Li$_{2}$AgCl$_{3}$ (lithium silver chloride) [#71], (010) surface, 13.1-Å-thick slab / DFT (PBEsol) / surface energy: 0.2 J/m^2
ZrTiSi$_{2}$ (zirconium titanium silicide) [#11], (010) surface, 7.3-Å-thick slab / revPBE (remark: doubtful: it includes the strain energy of another functional's geometry) / surface energy: 1.7 J/m^2
NbTi intermetallic [#65], (100) surface, 8.1-Å-thick slab / PET-OMat-S (machine-learned potential) / surface energy: 1.7 J/m^2
Th$_{2}$Cu intermetallic [#140], (101) surface, 8.9-Å-thick slab / PET-MAD-S 1.6 (machine-learned potential) / surface energy: 1.3 J/m^2
NaNdS2 [R-3m], (11-20) surface, 4.1 Å film / DFT (r2SCAN) (remark: doubtful: it includes the strain energy of another functional's geometry) / surface energy: 0.7 J/m^2
HfTi$_{3}$ intermetallic [#47], (110) surface, 7.3-Å-thick slab / PET-MAD-S 1.6 (machine-learned potential) / surface energy: 2.0 J/m^2
Zr$_{2}$SiGe (010) surface [#31], 21.0-Å-thick slab / DFT (r2SCAN) (remark: doubtful: it includes the strain energy of another functional's geometry) / surface energy: 2.2 J/m^2
β-Ga2Se3 [Cc], (010) surface, 11.7 Å film / PET-OMAD-S (machine-learned potential) / surface energy: 0.4 J/m^2
SrCaZn$_{4}$P$_{4}$ (strontium calcium zinc phosphide) [#12], (010) surface, 4.0-Å-thick slab / r²SCAN+D3(BJ)-ATM / surface energy: 0.9 J/m^2
LaNdO$_{3}$ (lanthanum neodymium oxide) [#156], (11$\bar{2}$0) surface, 3.8-Å-thick slab / DFT-LDA / surface energy: 1.1 J/m^2
half-Heusler YNiBi (110) surface, 11.3-Å-thick slab / DFT (PBEsol) / surface energy: 1.3 J/m^2
RuRhAl$_{2}$ intermetallic [#123], (110) surface, 6.3-Å-thick slab / DFT (r2SCAN) (remark: doubtful: it includes the strain energy of another functional's geometry) / surface energy: 2.4 J/m^2